Simulation summary

r2SCAN's bands fitted to HSE06's (without spin-orbit coupling) gives As<sub>2</sub>Te<sub>3</sub> in #34 (temperature: 300, bands: hse06, carriers: holes, doping: 19) a band gap of the bands used, in HSE06 of 1.04 eV.
r2SCAN's bands fitted to HSE06's (without spin-orbit coupling) predicts that SnHgSr<sub>2</sub> in #225 (temperature: 600, bands: hse06, carriers: holes, doping: 19) has a band gap of the bands used, in HSE06 of 0.48 eV.
r2SCAN's bands fitted to HSE06's (without spin-orbit coupling) predicts that alpha-TiNBr in Pmmn (temperature: 300, bands: hse06, carriers: electrons, doping: 19) has a band gap of the bands used, in HSE06 of 1.58 eV.